Simulation summary

bare Cu(111) versus methylated amorphous SiO₂ (a model of SiOCH), with 2.8 Si-CH₃ and 1.4 OH per nm², initial uptake of (cyclopentadienyl)trimethoxohafnium with no inhibitor, precursor partial pressure 10 Pa
functional: transition-state theory on r²SCAN+rVV10 (no better than guessing on published processes)
remark: this method missed its lab check on sticking probabilities; first steps on ideal surfaces, not a film's selectivity; one patch of a glass that a learned potential made; the limits are for a further step that takes 1 s or no time; the slab may have a lower form; this approach missed its lab check on selectivity
lower limit of log10 of the uptake rate on Cu(111) over that on SiOCH (250 °C): -1.9
lower limit of log10 of the uptake rate on Cu(111) over that on SiOCH (350 °C): -2.6